Simulation summary

clean Cu(111) single-crystal surface, ordered monolayer of the amine C6H7N (R-NH2 → RNH2*, R = phenyl), 1-molecule cell, 3.64 molecules/nm²; optB88-vdW on rev-vdW-DF2 geometries (remark: not checked against measurements; noisy by about 0.05 eV); work function of the bare surface: 5.08 eV